DFT results

C3PbSn2 (space group P3m1), -3% axial strain along [0001] at fixed cross-section; DFT (PBE); computed minimum direct energy gap 0.201 eV
AlAs4Ga2In (space group Pm); DFT-LDA; hole eff. mass (directional harmonic avg.) 0.059 m_0
HfS2, free-standing 2D crystal, +1.5% in-plane biaxial strain; DFT (r2SCAN) (remark: without LO-TO splitting); highest Γ-point phonon frequency 320 cm^-1
BiSb3Se2Te4 (space group Cm), -0.8% biaxial strain in the (001) plane; DFT (PBEsol); ΔE vs. the undeformed cell 0.727 meV/atom; average in-plane normal stress (+ tensile, − compressive) -0.471 GPa